{"formula": "NaPaS3", "sg": "R-3, no. 148", "xc": "r2SCAN+rVV10", "mean atoms-in-molecules (AIM) charge on Na [e]": 0.87, "mean atoms-in-molecules (AIM) charge on Pa [e]": 2.36, "mean atoms-in-molecules (AIM) charge on S [e]": -1.08}
{"formula": "MgB12C2", "sg": "C2/c", "xc": "HSE06 hybrid DFT", "computed min. direct gap [eV]": 3.47, "computed band gap with SOC [eV]": 3.28}
{"formula": "AsLa6Sb5", "sg": "C2/m, no. 12", "xc": "r2SCAN+rVV10", "formation energy per atom [eV per atom]": -1.56}
{"formula": "NiPdPtSn", "sg": "P4/nmm, no. 129", "xc": "r2SCAN meta-GGA", "imaginary part of the interband dielectric function at 0.5 eV": 60, "imaginary part of the interband dielectric function at 0.75 eV": 39, "imaginary part of the interband dielectric function at 1 eV": 35, "imaginary part of the interband dielectric function at 1.25 eV": 24, "imaginary part of the interband dielectric function at 1.5 eV": 20, "imaginary part of the interband dielectric function at 2 eV": 16}
{"formula": "Pd2SbY5", "sg": "I4/mcm, no. 140", "xc": "r2SCAN meta-GGA", "λ_dip (reflectance) [nm]": 440, "dip reflectance [%]": 30}
{"formula": "Ag2Mg3Sc3", "sg": "Pmmm, no. 47", "xc": "r2SCAN meta-GGA", "volume-normalised absorption cross-section of a small spherical particle in water over 400–700 nm [μm²/μm³]": 26, "volume-normalised absorption cross-section of a small spherical particle in water over 700–1350 nm [μm²/μm³]": 7.0}
{"formula": "Ir3Mn", "sg": "Pm-3m, no. 221", "xc": "r2SCAN meta-GGA", "reflectivity at 450 nm [%]": 70, "reflectivity at 550 nm [%]": 66, "reflectivity at 633 nm [%]": 68, "reflectivity at 650 nm [%]": 70}
{"formula": "ZnPdRh2O6", "sg": "Cmmm", "xc": "r2SCAN meta-GGA", "total magnetic moment per atom [μB per atom]": 0.17}
{"formula": "Ba3IrO7", "sg": "P4/mbm", "xc": "r2SCAN meta-GGA", "shear modulus G [GPa]": 29.5, "E [GPa]": 79.2, "Poisson's ratio": 0.34, "mass density [g/cm^3]": 6.85, "hydrostatic bulk modulus [GPa]": 82.0, "A^U": 4.3}
{"formula": "B2Co5P", "sg": "I4/mcm, no. 140", "xc": "r2SCAN meta-GGA", "formation energy per atom [eV per atom]": -0.25}
{"formula": "Re2NS2Cl11", "sg": "C2/c", "xc": "r2SCAN+rVV10", "shortest N–S distance [Å]": 1.54, "shortest S–Cl distance [Å]": 2.01, "shortest Re–Cl distance [Å]": 2.29}
{"formula": "AuY", "sg": "Cmcm, no. 63", "xc": "r2SCAN meta-GGA", "elastic stiffness C44 [GPa]": 32.1, "elastic stiffness C55 [GPa]": 47.6, "elastic stiffness C66 [GPa]": 2.2}
{"formula": "Ge2Ni9Sb", "sg": "P4/mmm, no. 123", "xc": "r2SCAN meta-GGA", "unscreened Drude plasma energy [eV]": 2.55, "unscreened plasma energy (minimum over polarisation directions) [eV]": 2.26, "energy of the lowest plasmon mode [eV]": 18.01, "negative of the ratio of the real to the imaginary part of the permittivity at 633 nm": 0.57, "solar absorptance at zero transmittance [%]": 36, "visible light transmittance of a 10 nm film [%]": 22}
{"formula": "CuC5O2N2H3Br", "sg": "Pmc21, no. 26", "xc": "r2SCAN+rVV10", "CIELAB lightness L*": 40, "colour parameter a*": 0.00, "b* coordinate in CIELAB colour space": 3, "C*": 3}
{"formula": "AlLaPt2Sc", "sg": "I-4m2, no. 119", "xc": "r2SCAN meta-GGA", "density of states at the Fermi level [per eV per atom]": 0.83}
{"formula": "ordered ZnI1.5Br0.5", "sg": "Pmm2, no. 25", "xc": "r2SCAN+rVV10", "V/N [Å³ per atom]": 33.8}
{"formula": "AsRhS", "sg": "P213, no. 198", "xc": "r2SCAN meta-GGA", "K0 [GPa]": 155}
{"formula": "CaZnP14", "sg": "Pnma", "xc": "r2SCAN meta-GGA", "electron m* (∥ b) [m_0]": 0.58, "electron effective mass along c [m_0]": 0.84, "electron effective mass along a [m_0]": 3.3}
{"formula": "La7BCl12", "sg": "R-3", "xc": "HSE06 hybrid DFT", "computed VBM–CBM gap [eV]": 0.00}
{"formula": "I8MgNa3Rb3", "sg": "R-3m, no. 166", "xc": "r2SCAN+rVV10", "formation energy per atom [eV per atom]": -1.49}
{"formula": "AuC2GeNb4", "sg": "P-6m2, no. 187", "xc": "r2SCAN meta-GGA", "real permittivity ε′ at 633 nm": -1.1, "absorptive part ε2 of the complex permittivity for 633 nm light": 21}
{"formula": "Ba4ZnTiTa2O12", "sg": "P4/mmm", "xc": "r2SCAN meta-GGA", "shear modulus G [GPa]": 91.3, "E [GPa]": 231, "Poisson's ratio": 0.26, "mass density [g/cm^3]": 7.51, "hydrostatic bulk modulus [GPa]": 163, "A^U": 0.17}
{"formula": "CaMnN4Nb2", "sg": "Cmcm, no. 63", "xc": "r2SCAN meta-GGA", "number of 3d electrons per manganese atom in filled states": 5.4, "barycentre of the filled part of the Mn 3d band referenced to the Fermi energy [eV]": -3.19, "number of 4d electrons per niobium atom in filled states": 3.3, "barycentre of the filled part of the Nb 4d band referenced to the Fermi energy [eV]": -4.35, "number of 2p electrons per nitrogen atom in filled states": 4.2, "barycentre of the filled part of the N 2p band referenced to the Fermi energy [eV]": -4.92}
{"formula": "P2S6Th", "sg": "P42/m, no. 84", "xc": "r2SCAN+rVV10", "mean atoms-in-molecules (AIM) charge on Th [e]": 2.39, "mean atoms-in-molecules (AIM) charge on P [e]": 1.35, "mean atoms-in-molecules (AIM) charge on S [e]": -0.85}
{"formula": "SrCaAg2Bi2", "sg": "P-3m1", "xc": "r2SCAN+rVV10", "number of 4d electrons per silver atom in filled states": 9.9, "barycentre of the filled part of the Ag 4d band referenced to the Fermi energy [eV]": -5.50, "number of 6s electrons per bismuth atom in filled states": 1.8, "barycentre of the filled part of the Bi 6s band referenced to the Fermi energy [eV]": -11.52, "number of 6p electrons per bismuth atom in filled states": 4.6, "barycentre of the filled part of the Bi 6p band referenced to the Fermi energy [eV]": -2.73}
{"formula": "FeO6PdSr2", "sg": "R-3, no. 148", "xc": "r2SCAN+U", "mean Bader basin volume V_Bader of Sr [Å^3]": 15.4, "mean Bader basin volume V_Bader of Fe [Å^3]": 7.0, "mean Bader basin volume V_Bader of Pd [Å^3]": 10.3, "mean Bader basin volume V_Bader of O [Å^3]": 12.1}
{"formula": "Mg2Rh2Ti", "sg": "Cmmm, no. 65", "xc": "r2SCAN meta-GGA", "plasma frequency [eV]": 3.57, "square root of the mean-square Fermi velocity [×10⁵ m/s]": 5.08, "λ × ρ0 [×10⁻¹⁶ Ω m²]": 22.3, "minimum unscreened plasma frequency [eV]": 2.54, "largest intraband plasma frequency [eV]": 4.94, "electrical resistivity times electron mean free path (ρ·λ) for transport along the best axis [×10⁻¹⁶ Ω m²]": 12.1}
{"formula": "CdCl4KRb", "sg": "I4mm, no. 107", "xc": "HSE06 hybrid DFT", "computed min. direct gap [eV]": 5.06, "computed band gap with SOC [eV]": 4.62}
{"formula": "ordered K0.5Na0.5AgSe", "sg": "P-3m1, no. 164", "xc": "r2SCAN with spin–orbit coupling", "valence-band spin-splitting energy [meV]": 0.00, "linear spin-splitting coefficient for holes [eV Å]": 0.00, "conduction-electron spin splitting [meV]": 0.00, "spin-splitting parameter α of the conduction band [eV Å]": 0.00}
{"formula": "Co2FePd6", "sg": "C2/m, no. 12", "xc": "r2SCAN meta-GGA", "site-projected magnetic moment of Fe [Bohr magnetons]": 3.34, "site-projected magnetic moment of Co [Bohr magnetons]": 2.22}
{"formula": "SnTi2", "sg": "Cmcm, no. 63", "xc": "r2SCAN meta-GGA", "EFG tensor eigenvalue Vzz for Sn [×10²¹ V/m²]": -3.86, "EFG asymmetry parameter η at the Sn site": 0.90}
{"formula": "Y2BiSb", "sg": "R-3m", "xc": "r2SCAN+rVV10", "unscreened Drude plasma energy [eV]": 2.23, "energy of the lowest plasmon mode [eV]": 14.93, "solar absorptance at zero transmittance [%]": 59, "visible light transmittance of a 10 nm film [%]": 34, "hyperbolic window width [eV]": 0.00, "mean imaginary part of the interband dielectric function from 800 to 2500 nm": 8.5}